1. charge-compensated Mg-doped tetragonal Hf0.25Zr0.75O2 (P42/nmc) with Mg on 6.25% of cation sites and vacancies on 3.12% of O sites, stress-free, Zr23Hf7Mg2O62 SQS supercell, one configuration: r2SCAN+rVV10 mean Bader charge of Mg 1.77 e, mean Bader charge of Zr 2.69 e, mean Bader charge of Hf 2.73 e, mean Bader charge of O -1.36 e
2. wurtzite AlN co-doped with Mg (8.33% of cation sites) and Hf (8.33% of cation sites), (0001) thin film under 0% biaxial strain, one quasirandom Al40Mg4Hf4N48 supercell: r2SCAN+rVV10 mean Bader charge of Mg 1.70 e